amorphous HfO2, initial OH coverage 6.7 nm⁻², adsorbed HF amount 5.0 nm⁻², 1.20 nm² cell | r2SCAN+rVV10 (remark: a rebuilt layer, which a real surface needn't reach; from a provisional projection; one patch of a glass that a learned potential made) | average O-Hf back-bond ICOHP before surface modification (bonds that stay intact, surface O that receives 1 added H): -4.75 eV | back-bond strength as mean ICOHP after modification, intact O–Hf bonds of surface O bonded to 1 added H: -3.65 eV